{"compound": "Ba3HfSe7Si", "space_group": "P63, #173", "method": "r2SCAN+rVV10", "formation energy [eV/atom]": -1.8}
{"compound": "GeMgO6Te", "space_group": "P312, #149", "method": "DFT-HSE06", "formation energy [eV/atom]": -1.7}
{"compound": "GaGePSi", "space_group": "R3m, #160", "method": "DFT-HSE06", "formation energy [eV/atom]": -0.2}
{"compound": "AlBr3Cl4Te", "space_group": "R3, #146", "method": "r2SCAN+D4", "formation energy [eV/atom]": -1.1}
{"compound": "CsCu3O2", "space_group": "P-3m1, #164", "method": "DFT-HSE06", "formation energy [eV/atom]": -0.8}
{"compound": "Cs3O3SeV", "space_group": "R3c, #161", "method": "r2SCAN+rVV10", "formation energy [eV/atom]": -2.2}
{"compound": "BrClF4Sb2", "space_group": "Pm, #6", "method": "DFT-r2SCAN", "formation energy [eV/atom]": -1.9}
{"compound": "CaBiO2Br", "space_group": "P21/m", "method": "r2SCAN+rVV10", "formation energy [eV/atom]": -2.1}
{"compound": "BaLiSb", "space_group": "Pnma, #62", "method": "HSE06+D3", "formation energy [eV/atom]": -1.2}
{"compound": "AlY3", "space_group": "Pm-3m, #221", "method": "r2SCAN+rVV10", "formation energy [eV/atom]": -0.2}
{"compound": "Cl2GeLa2", "space_group": "R-3m, #166", "method": "r2SCAN+D4", "formation energy [eV/atom]": -2.0}
{"compound": "Ag2Li2Pd", "space_group": "I4/mmm, #139", "method": "DFT-r2SCAN", "formation energy [eV/atom]": -0.2}